{"compound": "YPtAg2", "space_group": "I4/mmm", "system": "Cu substituting for Ag, 1 in 18", "method": "r²SCAN", "density of states within about 0.4 eV of the Fermi level [states/eV per atom]": 0.295}